crystal & case & functional & remark & isotropic N-14 hyperfine coupling constant of the atom with the largest spin density, charge state -2 [MHz] \\
\hline
Ga-vacancy defect near the interface of a pseudomorphically strained Al$_{0.5}$Ga$_{0.5}$N epilayer on GaN(0001) & 4.2 Å deep in GaN from interface 2, the N-polar (000$\bar{1}$) face of GaN in contact with Al$_{0.5}$Ga$_{0.5}$N, 4-fold N coordinated & HSE06 & one site in one model; this method missed its lab check & 38.4 \\